DFT results

Task: estimate the GGA-PBEsol result for ordered InP0.5As0.25Sb0.25 (space group P3m1).
Answer: lowest zone-center optical phonon frequency (negative if imaginary) 29.51 cm^-1

Task: estimate the HSE result for TiNi2 (space group Fd-3m).
Answer: lowest zone-center optical phonon frequency (negative if imaginary) -78.27 cm^-1